DFT results

amorphous SiO₂ with an OH coverage of 4.1 nm⁻², etch step (*O)2Si(OH)2 + HF(g) → (*O)2SiF(OH) + H2O(g) (HF replacing OH), at a site where one Si atom starts bonded to O at 1.60, O at 1.63, O at 1.64, O at 1.64 Å, 1.45 nm² cell | r2SCAN+rVV10 (remark: one patch of a glass that a learned potential made; one site of one small amorphous model; the surface is metastable, as it has a lower form) | ZPE correction to Ea (from the adsorbed state): -0.04 eV | difference in zero-point vibrational energy between the transition state and the separated reactants: 0.03 eV | ZPE correction to E_ads before reaction: 0.07 eV | difference in zero-point vibrational energy between the separated products and the separated reactants: 0.00 eV
otherwise clean Si(001)-2×1, strained by +3.0% in its plane, reaction BH2* → BH* + H* (decomposition of an adsorbed fragment; the group's H moves to a surface Si atom that is three or more bonds from its site, and its B atom bonds to a surface Si atom that is two bonds from its site) at the two atoms of one dimer (Si-BH2 and Si-H), 2.51 nm² cell | r2SCAN+rVV10 (remark: a bare dimer is flat rather than buckled in some state; on this stretched face a flat dimer may be lower; the surface rearranged as it relaxed) | E_ZPE(TS) − E_ZPE(initial state): -0.12 eV